First-principles data

According to rev-vdW-DF2, Mo((CH3)3CNH2)((CH3)3CN)(NH) adsorbed on Mo/N-terminated β-Mo2N(001) has a smallest bond length between H of the adsorbate and Mo of the surface of 2.10 Å.